DFT results

We ran PET-OMAD-S (machine-learned potential) on ZrCo3B2 [P6/mmm] (+2% uniaxial strain along [11-20]) (remark: without LO-TO splitting) and found that its top zone-centre optical mode is 657 cm-1. We ran PET-OMat-S (machine-learned potential) on TiMoAlC [P-3m1] (at 6 GPa) (remark: without LO-TO splitting) and found that its top zone-centre optical mode is 678 cm-1.